Simulation summary

CrB-type YGe (space group Cmcm), -2.4% uniaxial strain along [100] | HSE06 hybrid DFT | electronic density of states near the Fermi level (within about 0.2 eV) 0.422 states/eV per atom | average band velocity magnitude at EF 5.511 10⁵ m/s | stress along the uniaxial loading direction (positive for tension) -2.929 GPa
tetragonal Cu2VTe4 (space group P-42m) | r²SCAN+D3(BJ) | atomic volume 27.4 Å³/atom
rhombohedral La2PbTiO6 (space group R-3) | DFT (PBEsol) | static dielectric constant 76.8
orthorhombic Sr2Ru2NiIrAs4 (space group C222) | DFT-LDA | atomic volume 18.7 Å³/atom